Computed values

GaIn5Sb6 (space group P3m1); PBEsol; V/N: 33.6 A^3/atom
Ru3Sc3Ge2Si (space group P-62m); MACE-MPA-0 (machine-learned potential); V/N: 16.0 A^3/atom
Ga3Hf4Si5 (space group Cm); PET-OMat-S (machine-learned potential); V/N: 17.0 A^3/atom
Ag2CaSiTe4 (space group I-42m); PET-OMat-S+D3(BJ) (machine-learned potential) (remark: doubtful: it relaxed to a cell whose proportions differ from the given one's by over 8%); V/N: 31.6 A^3/atom
SrIrFeB2 (space group I-4m2); r2SCAN; V/N: 15.4 A^3/atom
In2CuPd (space group P-3m1); MACE-MPA-0 (machine-learned potential); V/N: 20.2 A^3/atom
ZrSn3Se8 (space group R-3m); rVV10; V/N: 27.2 A^3/atom
B2CSe (space group I-42d); LDA; V/N: 9.6 A^3/atom
Ag2Zr2Ca (space group I4/mmm); r2SCAN; V/N: 24.0 A^3/atom
Ag2B2TeS2Se (space group C2), +1.2% biaxial strain parallel to (001); r2SCAN; V/N: 18.8 A^3/atom
BaKAs (space group F-43m); MACE-MPA-0 (machine-learned potential); V/N: 39.6 A^3/atom
Y2SiBr2 (space group R-3m); r²SCAN+D3(BJ); V/N: 28.5 A^3/atom